methylated amorphous SiO2 (a model of SiOCH), with 2.8 Si-CH3 and 1.4 OH per nm², reaction O-H* + AlHMe2 → O-AlMe2* + H2 (AlHMe2 = hydridodimethylaluminium), 1.45 nm² cell, gas at 10 Pa / transition-state theory on optB88-vdW//r²SCAN+rVV10 (remark: r2SCAN+rVV10 missed its lab check on sticking probabilities; one patch of a glass that a learned potential made; the slab may have a lower form) / log10 of the net rate per site in s⁻¹, ignoring competing reactions (150 °C) 4.5 / log10 of the net rate per site in s⁻¹, ignoring competing reactions (250 °C) 4.5 / log10 of the net rate per site in s⁻¹, ignoring competing reactions (350 °C) 4.4 / log10 of the net rate per site in s⁻¹, ignoring competing reactions (450 °C) 4.3